Calculated properties

1. SiIOCH3 adsorbed on Si-terminated ZrSi2(021) (axes c < a < b): rev-vdW-DF2 shortest silicon-silicon bond from adsorbate to surface 2.37 Å, closest Si(ads)–Zr(surf) contact 3.32 Å, intramolecular C–H bond length of the adsorbed species 1.10 Å, intramolecular C–O bond length of the adsorbed species 1.43 Å, intramolecular O–Si bond length of the adsorbed species 1.65 Å, intramolecular Si–I bond length of the adsorbed species 2.54 Å